Q: What does r²SCAN give for a neutral Ga vacancy (V_Ga) (next to 1 As and 3 P) in As2Ga6P3Sb [No. 156] (36-atom cell) (remark: doubtful: the moment doesn't fit the electron count, so bands are partly filled on this k-mesh)?
A: The net magnetic moment of the simulation cell (spin only) is 0.556 Bohr magnetons and the max. atomic spin moment ms is 0.084 Bohr magnetons.

Q: What does r²SCAN give for a neutral W vacancy in WO3 [P4/nmm] (32-atom cell) (remark: doubtful)?
A: The net magnetic moment of the simulation cell (spin only) is 6 Bohr magnetons and the max. atomic spin moment ms is 2.052 Bohr magnetons.

Task: estimate the r²SCAN result for P substituting for C in Rb2PdC2 [P-3m1] (under -0.75% of biaxial strain in the (0001) plane, 1 in 12) (remark: doubtful).
Answer: net magnetic moment of the simulation cell (spin only) 1 Bohr magnetons

Q: What does GGA-PBEsol give for Cd substituting for In in a sheet of InGaO2 (11.1% Cd) (remark: doubtful)?
A: The net magnetic moment of the simulation cell (spin only) is 0.500 Bohr magnetons and the max. atomic spin moment ms is 0.092 Bohr magnetons.

Q: What does DFT-LDA give for a neutral N interstitial in In6GaAlN8 [P3m1] (32-atom cell) (remark: doubtful)?
A: The net magnetic moment of the simulation cell (spin only) is 0.312 Bohr magnetons and the max. atomic spin moment ms is 0.082 Bohr magnetons.

Q: What does PBE+U give for a Ti substitutional on Ga (Ti_Ga) in GaLi3SrTe4 [No. 215] (1 in 4) (remark: doubtful: the moment doesn't fit the electron count, so bands are partly filled on this k-mesh)?
A: The net magnetic moment of the simulation cell (spin only) is 0.750 Bohr magnetons and the max. atomic spin moment ms is 0.709 Bohr magnetons.

Task: estimate the GGA-PBEsol result for a Cl substitutional on O (Cl_O) (4-fold site) in α-BLiO2 (1 in 16).
Answer: net magnetic moment of the simulation cell (spin only) 1 Bohr magnetons and max. atomic spin moment ms 0.242 Bohr magnetons

Q: What does GGA-PBEsol give for a neutral Si vacancy (V_Si) in GeO4Si [No. 113] (24-atom cell) (remark: doubtful: the moment doesn't fit the electron count, so bands are partly filled on this k-mesh)?
A: The net magnetic moment of the simulation cell (spin only) is 3.655 Bohr magnetons and the max. atomic spin moment ms is 0.361 Bohr magnetons.

Q: What does r²SCAN give for Mn substituting for Cd (site 3 of 5) in Cd5S4Se [Cm] (1 in 15)?
A: The net magnetic moment of the simulation cell (spin only) is 5 Bohr magnetons and the max. atomic spin moment ms is 4.329 Bohr magnetons.

Q: What does r²SCAN give for a neutral Na vacancy (11-fold site) in hexagonal Na3Sb [P63/mmc] (24-atom cell) (remark: doubtful)?
A: The net magnetic moment of the simulation cell (spin only) is 0.414 Bohr magnetons and the max. atomic spin moment ms is 0.029 Bohr magnetons.

Task: estimate the GGA-PBEsol result for a neutral Y vacancy (V_Y) in AlO3Y [No. 74] (40-atom cell).
Answer: net magnetic moment of the simulation cell (spin only) 2.998 Bohr magnetons and max. atomic spin moment ms 0.428 Bohr magnetons

Task: estimate the vdW-DF-C09 result for a neutral Na-on-W antisite defect (Na_W) in Na2O4W [No. 227] (56-atom cell).
Answer: net magnetic moment of the simulation cell (spin only) 5 Bohr magnetons and max. atomic spin moment ms 1.157 Bohr magnetons

Task: estimate the r²SCAN result for Bi substituting for Te (site 2 of 3) in Cd5HgS3Te3 [P3m1] (11.1% Bi) (remark: doubtful: the moment doesn't fit the electron count, so bands are partly filled on this k-mesh).
Answer: net magnetic moment of the simulation cell (spin only) 0.743 Bohr magnetons and max. atomic spin moment ms 0.198 Bohr magnetons

Q: What does DFT-LDA give for a neutral N vacancy (V_N) in willemite-II N4Si3 [No. 220] (28-atom cell)?
A: The net magnetic moment of the simulation cell (spin only) is 1 Bohr magnetons and the max. atomic spin moment ms is 0.045 Bohr magnetons.

Task: estimate the GGA-PBEsol result for a C substitutional on N (C_N) in wurtzite AlN [No. 186] (under +2.4% of biaxial strain in the (0001) plane, 1 in 24).
Answer: net magnetic moment of the simulation cell (spin only) 1 Bohr magnetons and max. atomic spin moment ms 0.327 Bohr magnetons

Task: estimate the r²SCAN result for a neutral Se vacancy (V_Se) (site 2 of 2) in Hg6SSe2Te3 [No. 156] (36-atom cell) (remark: doubtful).
Answer: net magnetic moment of the simulation cell (spin only) 0.222 Bohr magnetons and max. atomic spin moment ms 0.044 Bohr magnetons

Task: estimate the vdW-DF-C09 result for a Ta substitutional on Hf (Ta_Hf) (site 1 of 2) in Hf3O8Zr [No. 38] (1 in 6).
Answer: net magnetic moment of the simulation cell (spin only) 0.995 Bohr magnetons and max. atomic spin moment ms 0.674 Bohr magnetons

Q: What does DFT-LDA give for a Cd substitutional on Al (Cd_Al) (site 2 of 2) in Al2Ga3InN6 [No. 156] (1 in 6) (remark: doubtful)?
A: The net magnetic moment of the simulation cell (spin only) is 0.423 Bohr magnetons and the max. atomic spin moment ms is 0.048 Bohr magnetons.

Task: estimate the GGA-PBE result for a Ga substitutional on Mn (Ga_Mn) in HfMnO3 [No. 161] (1 in 8).
Answer: net magnetic moment of the simulation cell (spin only) 4 Bohr magnetons and max. atomic spin moment ms 4.372 Bohr magnetons

Task: estimate the DFT-LDA result for an In substitutional on Ge (In_Ge) in Ge3N8Si3 [No. 146] (1 in 6) (remark: doubtful).
Answer: net magnetic moment of the simulation cell (spin only) 0.405 Bohr magnetons and max. atomic spin moment ms 0.060 Bohr magnetons

Q: What does RPBE give for neutral interstitial P (P_i) in As2Ga6PSb3 [No. 6] (24-atom cell) (remark: doubtful)?
A: The net magnetic moment of the simulation cell (spin only) is 0.133 Bohr magnetons and the max. atomic spin moment ms is 0.059 Bohr magnetons.

Task: estimate the SCAN result for a neutral Cd vacancy (site 2 of 5) in Cd5S3Se2 [R3m] (30-atom cell) (remark: doubtful: the moment doesn't fit the electron count, so bands are partly filled on this k-mesh).
Answer: net magnetic moment of the simulation cell (spin only) 0.735 Bohr magnetons and max. atomic spin moment ms 0.118 Bohr magnetons

Task: estimate the DFT-LDA result for a neutral Ga-on-Sb antisite in GaAlAsSb [R3m] (28-atom cell).
Answer: net magnetic moment of the simulation cell (spin only) 0.013 Bohr magnetons and max. atomic spin moment ms 0.001 Bohr magnetons

Task: estimate the PBEsol+D3(BJ) result for a N substitutional on C (N_C) (site 3 of 5) in CSi [No. 156] (1 in 20) (remark: doubtful).
Answer: net magnetic moment of the simulation cell (spin only) 0.002 Bohr magnetons and max. atomic spin moment ms 0.000 Bohr magnetons